Simulation summary

According to DFT (PBE), BaPtTe (space group P63/mmc) has a formation energy of -1.13 eV atom⁻¹.
According to HSEsol, BiSbBr2 (space group C2/m) has a formation energy of -0.40 eV atom⁻¹.
At the r2SCAN+rVV10 level, VI2Br (space group C2/m) shows a formation energy of -0.85 eV atom⁻¹.
At the r2SCAN meta-GGA level, Bi3O3(OH)F2 (space group P1) (without spin polarization) shows a formation energy of -1.58 eV atom⁻¹.
According to DFT (PBE), Cs2PtBr2Cl4 (space group I4/mmm) has a formation energy of -1.23 eV atom⁻¹.
At the r2SCAN meta-GGA level, EuYBrF4 (space group I4/mmm) shows a formation energy of -3.92 eV atom⁻¹.
At the DFT (PBE) level, TaCoNi (space group Imma) shows a formation energy of -0.24 eV atom⁻¹.
According to r2SCAN meta-GGA, CsWF7 (space group R3) has a formation energy of -3.02 eV atom⁻¹.